DFT results

initially bare monoclinic HfO2(-111), then modified (O replaced by S: 6.9 per nm²), recoil ejection of HfS from the surface, kick along the outward normal to the group HfS as a whole with ligands that it shared with its neighbours, which has 4 Hf-S and 1 S-Hf bonds to the surface and whose Hf lies 1.21 Å below the highest atom, 1.31 nm² cell at 0 K, one trajectory after a recoil of 16.34 eV; r2SCAN molecular dynamics; ΔE_pot(t = 120.43 fs) 10.00 eV; ΔE_pot(t = 147.43 fs) 11.67 eV; ΔE_pot(t = 183.43 fs) 11.58 eV; ΔE_pot(t = 234.12 fs) 11.84 eV; ΔE_pot(t = 297.11 fs) 12.67 eV; ΔE_pot(t = 360.11 fs) 12.46 eV